Q: What does DFT (LDA) give for Pt4 S6 Se4 V1 (P3m1) (remark: doubtful: it includes the strain energy of another functional's geometry)?
A: The heat of formation is -0.6 eV atom⁻¹.

Task: estimate the DFT-HSE06 result for C2H2Cl4 (P2_1/c) (remark: doubtful: it includes the strain energy of another functional's geometry).
Answer: heat of formation -0.3 eV atom⁻¹

Task: estimate the rVV10 result for C10H9ClN2O (P-1) (remark: doubtful: the cell isn't fully relaxed).
Answer: heat of formation -0.2 eV atom⁻¹

Q: What does DFT-HSE06 give for Lu3NiGa2Al3 (P-62m) (remark: doubtful: it includes the strain energy of another functional's geometry)?
A: The heat of formation is -0.7 eV atom⁻¹.

Q: What does DFT-r2SCAN give for Cd1 La1 P1 S1 (R-3m)?
A: The heat of formation is -1.4 eV atom⁻¹.

Task: estimate the DFT-r2SCAN result for Cu1 Ta1 W6 (P4/mmm).
Answer: heat of formation 0.2 eV atom⁻¹

Task: estimate the SevenNet-0+D3(BJ) (machine-learned potential) result for Ga4GeSb2Te (Fmm2) (Fmm2 order).
Answer: heat of formation -0.1 eV atom⁻¹

Q: What does DFT-PBEsol give for Ag2 Sn2 Te3 (P2_1/c)?
A: The heat of formation is -0.1 eV atom⁻¹.

Task: estimate the AM05 result for Al4 Fe3 (I4/mmm) (remark: doubtful: it includes the strain energy of another functional's geometry).
Answer: heat of formation -0.3 eV atom⁻¹

Q: What does DFT-PBEsol give for Ti3TaCo4 (P4/mmm)?
A: The heat of formation is -0.4 eV atom⁻¹.

Q: What does DFT-r2SCAN give for Ba2FeTaO6 (P4/mmm) (P4/mmm order with 67% unlike pairs) (remark: not the ground state)?
A: The heat of formation is -2.9 eV atom⁻¹.

Task: estimate the DFT (LDA) result for Co4 Sc5 Sn1 (P4/mmm).
Answer: heat of formation -0.5 eV atom⁻¹

Task: estimate the DFT-r2SCAN result for Al2 C1 Ir2 Ni4 (P4/mmm).
Answer: heat of formation -0.4 eV atom⁻¹

Q: What does mBEEF give for Li2TaNbO6 (Imm2) (remark: doubtful: it includes the strain energy of another functional's geometry)?
A: The heat of formation is -2.8 eV atom⁻¹.

Q: What does MACE-MPA-0 (machine-learned potential) give for Cu2 Hg1 Se2 Te2 Ti1 (C2)?
A: The heat of formation is -0.4 eV atom⁻¹.

Task: estimate the DFT-PBEsol result for La3 Si4 Sn2 (C2/m).
Answer: heat of formation -0.6 eV atom⁻¹